r2SCAN with independent particles and G0W0's gap, at 315 nm predicts that lanthanum oxysulfide (La$_{2}$O$_{2}$S) [Amm2] has an optical birefringence at λ = 315 nm (provided ħω is below the direct bandgap) of 0.114 and a sub-direct-gap refractive index n(315 nm) of 2.30.